First-principles data

At the RPBE level, Zr at the (11-23)[1-100] symmetric tilt grain boundary in hcp Ru (one solute atom per 0.83 nm²) (remark: the same calculation in r2SCAN missed its lab check) shows a segregation energy at the most stable site, relative to a substitutional site in bulk Ru (negative = favorable segregation) of -1.49 eV.

According to DFT-r2SCAN, Zn at the coincidence-site interface formed by Ru(0001) and WC-structure TaN(0001) with N termination (substituting on the most compressed Ru site, one solute atom per 1.01 nm², matched at 16:13 surface cells, rotated by 13.9°, TaN strained by 2.2% and 2.2%) (remark: not checked against measurements; an idealized interface, with no sites tried inside the TaN) has a dopant or impurity segregation energy, bulk Ru substitutional site as zero (negative if trapped) of -0.80 eV.

At the r2SCAN+rVV10 level, S impurity at the coincidence-matched Ru(0001)/bilayer-graphene heterointerface (substituting for Ru 1.2 Å from the interface plane, one solute atom per 0.82 nm², matched at 13:16 surface cells, rotated by 13.9°, graphene strained by -1% and -1%) (remark: not checked against measurements; an idealized interface, with no sites tried inside the graphene) shows a dopant or impurity segregation energy, bulk Ru substitutional site as zero (negative if trapped) of -2.50 eV.

According to DFT-r2SCAN, S at the coincidence-site interface formed by Ru(0001) and low (α) quartz SiO<sub>2</sub>(0001) with O termination (substituting on the most compressed Ru site, one solute atom per 0.82 nm², matched at 13:4 surface cells, rotated by 13.9°, SiO2 strained by -0.9% and -0.9%) (remark: not checked against measurements; an idealized interface, with no sites tried inside the SiO2) has a dopant or impurity segregation energy, bulk Ru substitutional site as zero (negative if trapped) of -1.31 eV.

At the DFT-r2SCAN level, Pt at the coincidence interface between Ru(0001) and bcc Ta(110) (substituting on the most compressed Ru site, one solute atom per 0.76 nm², matched at 6:5 surface cells, rotated by 19.5°, Ta strained by 0.2% and -1.8%) (remark: not checked against measurements; an idealized interface, with no sites tried inside the Ta) shows a dopant or impurity segregation energy, bulk Ru substitutional site as zero (negative if trapped) of -0.02 eV.

According to DFT-r2SCAN, the Sn-doped coincidence interface between Ru(0001) and Ti(0001) (substituting on the most compressed Ru site, one solute atom per 1.01 nm², matched at 16:13 surface cells, rotated by 13.9°, Ti strained by 2.2% and 2.2%) (remark: not checked against measurements; an idealized interface, with no sites tried inside the Ti) has a dopant or impurity segregation energy, bulk Ru substitutional site as zero (negative if trapped) of -0.02 eV.

According to DFT-r2SCAN, Ge at the coincidence interface of Ru(0001) with β-Si<sub>3</sub>N<sub>4</sub>(0001) (substituting on the most open Ru site, one solute atom per 1.58 nm², matched at 25:3 surface cells, rotated by 30°, Si3N4 strained by 2.6% and 2.6%) (remark: not checked against measurements; an idealized interface, with no sites tried inside the Si3N4) has a dopant or impurity segregation energy, bulk Ru substitutional site as zero (negative if trapped) of -0.95 eV.